| compound | space group | case | functional | lattice constant a [Å] | lattice constant b [Å] | lattice constant c [Å] | density [g/cm³] | mean distance to the nearest neighbour [Å] | shortest distance from Ga to its first shell of neighbours [Å] |
|---|---|---|---|---|---|---|---|---|---|
| ordered Ga0.5Al0.5N | Cm, #8 | (001) in-plane biaxial strain of +1% | PBE | 11.77 | 3.205 | 7.475 | 4.567 | 1.930 | 1.959 |